First-principles data

When the gas-phase dissociative ionization e⁻ + SiMe3(acac) → SiMe2(acac) + CH3⁺ + 2 e⁻ (acac: acetylacetonato) is calculated with ωB97M-V//ωB97X-D3(BJ) (remark: not checked against measurements), the thermochemical threshold at 0 K is 11.60 eV.
We ran CCSD(T)//ωB97X-D3(BJ) on the electron-impact fragmentation of ScCl<sub>3</sub> gas into the cation ScCl<sub>2</sub>⁺ and the atomic anion Cl⁻ (remark: not checked against measurements) and found that its thermochemical threshold at 0 K is 8.85 eV.
We ran CCSD(T)//ωB97X-D3(BJ) on the gas-phase dissociative ionization e⁻ + Ni(CO)(CNMe) → Ni(CO) + CNMe⁺ + 2 e⁻ (CNMe: methyl isocyanide) (remark: not checked against measurements; some of this molecule's thresholds have a large triples correction) and found that its thermochemical threshold at 0 K is 13.41 eV.
When the gas-phase dissociative ionization e⁻ + V(OMe) → V⁺ + OCH3 + 2 e⁻ is calculated with PBE0-D3(BJ)//ωB97X-D3(BJ) (remark: not checked against measurements), the thermochemical threshold at 0 K is 10.50 eV.
When the gas-phase dissociative ionization e⁻ + 4-FC6H4NH2 → C6H4F⁺ (SMILES Fc1cc[c]cc1) + NH2 + 2 e⁻ (parent molecule: 4-fluoroaniline) is calculated with ωB97M-V//ωB97X-D3(BJ), the thermochemical threshold at 0 K is 12.90 eV.
We ran r²SCAN-D4//ωB97X-D3(BJ) on the gas-phase dissociative ionization e⁻ + GeMe2F → GeMeF⁺ + CH3 + 2 e⁻ (remark: not checked against measurements) and found that its thermochemical threshold at 0 K is 10.52 eV.
When the gas-phase dissociative electron attachment e⁻ + Si2Me6 → SiMe2(SiMe3) + CH3⁻ is calculated with ωB97M-V//ωB97X-D3(BJ) (remark: not checked against measurements), the thermochemical threshold at 0 K is 3.76 eV.
When the gas-phase dissociative electron attachment e⁻ + AsH(NMe2) → As(NMe2) + H⁻ is calculated with r²SCAN-D4//ωB97X-D3(BJ) (remark: not checked against measurements; a ground state's spin is unsure), the thermochemical threshold at 0 K is 2.22 eV.
When the gas-phase dissociative ionization e⁻ + HfF4(NHMe2) → HfF4⁺ + HNMe2 + 2 e⁻ is calculated with r²SCAN-D4//ωB97X-D3(BJ) (remark: not checked against measurements), the thermochemical threshold at 0 K is 14.91 eV.
We ran PBE0-D3(BJ)//ωB97X-D3(BJ) on e + AlCl2(NSi2H6) → NSi2H6 + AlCl2+ + 2e (dissociative ionization, gas phase) (remark: not checked against measurements) and found that its thermochemical threshold at 0 K is 12.52 eV.
When the gas-phase dissociative electron attachment e⁻ + InHMe2 → InHMe + CH3⁻ is calculated with r²SCAN-D4//ωB97X-D3(BJ) (remark: not checked against measurements), the thermochemical threshold at 0 K is 2.58 eV.
When the gas-phase dissociative electron attachment e⁻ + nPrNH2 → nPr + NH2⁻ (parent molecule: propylamine) is calculated with ωB97M-V//ωB97X-D3(BJ) (remark: not checked against measurements), the thermochemical threshold at 0 K is 2.94 eV.
We ran CCSD(T)//ωB97X-D3(BJ) on the loss of Br⁻ from CuClBr on gas-phase electron attachment to leave neutral CuCl (remark: not checked against measurements) and found that its thermochemical threshold at 0 K is -1.26 eV.
When the process e⁻ + TiCl<sub>3</sub>(OSiH<sub>3</sub>) → TiCl<sub>3</sub> + SiH<sub>3</sub>O⁻ (dissociative attachment, gas phase) is calculated with ωB97M-V//ωB97X-D3(BJ) (remark: not checked against measurements; unsure, as CCSD(T) disagrees), the thermochemical threshold at 0 K is 1.33 eV.
When the gas-phase dissociative ionization e⁻ + BBr3(py) → BBr2(py) + Br⁺ + 2 e⁻ (py: pyridine) is calculated with ωB97M-V//ωB97X-D3(BJ) (remark: not checked against measurements), the thermochemical threshold at 0 K is 14.65 eV.
When the gas-phase dissociative electron attachment e⁻ + CF3CO → CF2CO⁻ (rearranged) + F (parent molecule: trifluoroacetyl radical) is calculated with ωB97M-V//ωB97X-D3(BJ) (remark: not checked against measurements), the thermochemical threshold at 0 K is 2.50 eV.